Calculated properties

Within SevenNet-0 (machine-learned potential), rutile vanadium dioxide(001) surface (4.2 Å thick film) is found to have a specific surface energy of 1.42 J/m2.

The (100) surface of anhydrite (calcium sulphate) (7.0 Å thick film) was studied in SevenNet-0 (machine-learned potential), where its specific surface energy equals 0.23 J/m2.

FeB-type titanium monosilicide(010) surface (7.3 Å thick film) was studied in r²SCAN, where its specific surface energy equals 2.01 J/m2.

Within PBE, orthorhombic PdSn(100) surface (12.3 Å thick film) is found to have a specific surface energy of 1.12 J/m2.

Within PET-OMat-S (machine-learned potential), orthorhombic HfTaNbC$_3$(010) surface in Imm2 (6.7 Å thick film) is found to have a specific surface energy of 1.40 J/m2.

Within r²SCAN, the (001) surface of cubic HoBi (holmium bismuthide) in Fm-3m (6.3 Å thick film) (remark: doubtful: the cells may be in different spin or electronic states, so their differences needn't come from the stated change) is found to have a specific surface energy of 0.80 J/m2.

tetragonal CoNiSi$_4$(101) surface in P4/mmm (12.4 Å thick film) was studied in MACE-MPA-0 (machine-learned potential), where its specific surface energy equals 1.34 J/m2.

The (100) surface of CaSn in Cmcm (4.8 Å film) was studied in PET-MAD-S 1.6 (machine-learned potential), where its specific surface energy equals 0.92 J/m2.

The (111) surface of W (tungsten) (16.4 Å thick film) was studied in PBEsol, where its specific surface energy equals 3.81 J/m2. When W (Im-3m) is measured, the mean surface energy is 2.8 J/m² (solid-vapor surface).

Within PET-MAD-S 1.6 (machine-learned potential), the (110) surface of tiemannite (mercuric selenide) (8.9 Å thick film) is found to have a specific surface energy of 0.20 J/m2.

Within EAM (force field), orthorhombic CoPt$_2$Ni(110) surface in Pmmm (8.7 Å thick film) is found to have a specific surface energy of 2.39 J/m2.

cubic AgCuNiSn(110) surface in F-43m (6.7 Å thick film) was studied in PBE, where its specific surface energy equals 0.89 J/m2.